Formula & System & Functional & Remark & Final-state (screening) part of the O 1s shift (relative to the substrate's own line) [eV] \\
\hline
hydroxylated wurtzite ZnO(0001), with 5.6 bridging OH per nm² & surface O atom (bonded to H and Zn, and to Al of the adsorbate; donating an H bond to O; 0.5 Å above the adsorbate-free surface's top heavy atom) beside the adsorbed product of the step O-H* + AlMe2(OiPr) → O-AlMe(OiPr)* + CH4, coverage 0.92 per nm² & r2SCAN ΔSCF on r2SCAN+rVV10 geometries & its lab check passed, but had no case like this; the slab has an unscreened polarization field; the product may have lower forms & 1.35 \\